Cs2Hg3ZnF12 (R-3m)
functional: r²SCAN
nearest neighbours (Zn–F): 1.96 Å
nearest neighbours (Hg–F): 2.15 Å
nearest neighbours (Cs–F): 3.32 Å

CoFe$_5$Sc$_2$B$_2$ (#127)
functional: r²SCAN
site moments (Sc): -0.38 μB
site moments (Co): 1.89 μB
site moments (B): -0.18 μB